Computed values

Q: What does r²SCAN+U give for a neutral strontium monovacancy in SrCo2(PO4)2 (space group P-1) (Sr-rich)?
A: The defect formation energy is 10.47 eV.

Task: estimate the r2SCAN meta-GGA result for a neutral rhodium monovacancy in Sc3Rh5B2 (space group P4/mbm) (Rh-rich growth conditions, 2c site at fractional coordinates (0, 0.5, 0.5)).
Answer: defect formation energy 2.52 eV

Q: What does r2SCAN meta-GGA give for a neutral tungsten monovacancy in tetragonal calcium tungstate (W-rich)?
A: The defect formation energy is 13.06 eV.

Task: estimate the r²SCAN+rVV10 result for a neutral tellurium monovacancy in BaInAlTe4 (space group P4/nbm) (Te-rich).
Answer: defect formation energy 2.35 eV

Q: What does r²SCAN+U give for a neutral lanthanum monovacancy in infinite-layer LaNiO2 (La-rich)?
A: The defect formation energy is 5.02 eV.

Q: What does r2SCAN meta-GGA give for a neutral vanadium monovacancy in palmierite-type strontium orthovanadate (V-rich)?
A: The defect formation energy is 13.26 eV.

Task: estimate the r2SCAN meta-GGA result for a neutral ruthenium monovacancy in ReB2-type ruthenium diboride (Ru-rich).
Answer: defect formation energy 3.62 eV

Task: estimate the r2SCAN meta-GGA result for a neutral Cl vacancy in tetragonal LaOCl (space group P4/nmm) (Cl-rich).
Answer: defect formation energy 4.65 eV

Q: What does r2SCAN meta-GGA give for a neutral selenium monovacancy in Sc5Se6 (space group C2/m) (Se-rich chemical potentials, position 4i, (x, y, z) = (0.25, 0, 0.75))?
A: The defect formation energy is 4.41 eV.

Q: What does r2SCAN meta-GGA give for a neutral Ti vacancy in TiCu2P (space group I41/amd) (Ti-rich)?
A: The defect formation energy is 2.38 eV.

Task: estimate the r2SCAN meta-GGA result for a neutral manganese monovacancy in Mn2HfS4 (space group P4_122) (Mn-rich growth conditions, 4c site at fractional coordinates (0.25, 0.25, 0.38)).
Answer: defect formation energy 2.74 eV

Q: What does r2SCAN meta-GGA give for a neutral Ru vacancy in WRu7 (space group P-6m2) (site 3j at 0.5 0.5 0, Ru-rich)?
A: The defect formation energy is 2.87 eV.